Computed values

DFT (LDA) predicts that orthorhombic AlB5N6 (Amm2, no. 38) (external pressure of 3 GPa) has a mean electron effective mass of 0.50 electron masses. DFT-PBEsol gives tetragonal HgLi2SiTe4 (I-42m, no. 121) (remark: doubtful) a mean electron effective mass of 0.12 electron masses. WC predicts that rhombohedral KSbN2O8 (R-3, no. 148) has a mean electron effective mass of 0.89 electron masses. DFT-PBE gives orthorhombic SiO2 (Ima2, no. 46) ((100)-plane biaxial strain: +2.25%) a mean electron effective mass of 1.56 electron masses. In the lab, SiO2 (amorphous) shows an electron mass of 0.5 m_e (film, tunnelling effective mass, thermally grown thin oxide, Fowler-Nordheim tunnelling). DFT-PBEsol predicts that orthorhombic Zr2HfO6 (Immm, no. 71) (external pressure of 16 GPa) has a mean electron effective mass of 0.73 electron masses. DFT-PBEsol gives rhombohedral Zn5S4Se (R3m, no. 160) a mean electron effective mass of 0.15 electron masses. r2SCAN+D3(BJ) predicts that tetragonal SeI2 (P42/mnm, no. 136) has a mean electron effective mass of 0.50 electron masses. GLLB-SC predicts that trigonal AlInN2 (P3m1, no. 156) (+2.25% [1-100] uniaxial strain) has a mean electron effective mass of 0.19 electron masses. DFT-PBEsol gives tetragonal TaAlBa2O6 (P4/mmm, no. 123) (remark: doubtful) a mean electron effective mass of 0.41 electron masses. TASK predicts that tetragonal GaNaTe2 (I4/mcm, no. 140) (external pressure of 1 GPa) has a mean electron effective mass of 0.24 electron masses. DFT (LDA) gives In4Ga4SSe7 (P3m1) (at 4 GPa) (remark: doubtful) a mean electron effective mass of 0.08 electron masses. GFN1-xTB (tight binding) gives trigonal Mo2WS6 (P3m1, no. 156) (+2% strain along [11-20], no Poisson relaxation) (remark: doubtful: it relaxed to a cell whose proportions differ from the given one's by over 8%) a mean electron effective mass of 0.82 electron masses.